Compound	Symmetry	Case	Functional	Remark	Result
AuAsO2	P21/m	-1.6% biaxial strain in the (001) plane	DFT-PBEsol	-	static dielectric constant 22
monoclinic RbCs3Fr2H6	Cm, #8	-	DFT-r2SCAN	-	lowest optical phonon at the zone centre (negative if imaginary) 27.28 cm⁻¹; mean electronic relative permittivity 2.944; long-wavelength refractive index (mean over directions) 1.716
tetragonal In4Ge2TeS	I-4, #82	-	DFT-PBEsol	-	formation energy -0.1 eV/atom
Sn4Pb2SeTe5	P3m1	-	DFT-PBEsol	-	bulk modulus 47 GPa
monoclinic W4Nb2TaTi	C2/m, #12	-	DFT-PBEsol	-	lowest optical phonon at the zone centre (negative if imaginary) 133.1 cm⁻¹; electron-phonon coupling constant λ 0.574; electrons' mean free path at 300 K 5.608 nm
orthorhombic Al6NP5	Pmm2, #25	-	evGW0@PBEsol	-	calculated band gap 1.3 eV
tetragonal ordered In0.5Ga0.5Sn	P4/mmm, #123	-	DFT-PBEsol	-	calculated band gap 0.0 eV
tetragonal IrCr7	I4/mmm, #139	-	DFT-PBEsol	doubtful	bulk modulus 250 GPa
Ca2CuNiIn4	Amm2	-	v2-sregTM	-	density of states within about 0.2 eV of the Fermi level 0.398 states/eV per atom
trigonal Zn3Ti2Hf	P-3m1, #164	-	MS-B86bl	-	density of states within about 0.2 eV of the Fermi level 0.384 states/eV per atom
tetragonal In2CuAsSe2	I-4m2, #119	ε_biax = +1.5% in the (001) plane	DFT-HSE06	-	calculated smallest direct gap 0.390 eV; energy relative to the unstrained cell 2.760 meV/atom; mean in-plane stress, positive in tension 1.099 GPa
LaYSbTe	R3m	-	optB86b-vdW	-	volume 31 Å³/atom